Computed values

Within r2SCAN on r2SCAN+rVV10 geometries, a Pca2_1 HfO$_{2}$ (111) slab in vacuum (10 cation layers) (c-axis polarization, per 45 Å² cell: 1 extra OH⁻ on the positive side, 1 extra H⁺ on the negative side) (remark: not checked against measurements) is found to have a surface energy σ (mean of both faces, relative to the crystal and free H2O at 0 K) of 1.1 J/m2, a ΔE vs. bulk m-phase (P21/c) and free H$_{2}$O at 0 K of 210.4 meV per cation, a bulk energy of the parent phase with respect to monoclinic P21/c bulk of 61.7 meV per cation and a H$_{2}$O adsorption energy per pair of charges placed on the faces, relative to the clean slab (negative if exothermic) of -3.483 eV.